RPBE on r²SCAN geometries run on bare monoclinic HfO2(-111) slab, one impact of a neutral 50 eV Ar atom, incident 55° off normal, on a line 1.49 Å from O 0.6 Å below the top and 0.70 Å from Hf 0.9 Å below the top, slab at 0 K (remark: not checked against measurements; one trajectory, not a mean) finished: energy of the relaxed post-impact slab and all outgoing species at rest, relative to the initial slab plus the isolated projectile = 2.02 eV
RPBE on r²SCAN geometries run on clean Si(100)-p(2×2) asymmetric-dimer surface after addition of 10.2 Cl/nm², one impact of a neutral 35 eV Ar atom, θ_i = 0°, b = 1.55 Å from Cl at −0.7 Å and 1.81 Å from Cl at −1.9 Å relative to the top, T_slab = 0 K (remark: not checked against measurements; a longer run might end differently; one trajectory, not a mean) finished: energy of the relaxed post-impact slab and all outgoing species at rest, relative to the initial slab plus the isolated projectile = 3.82 eV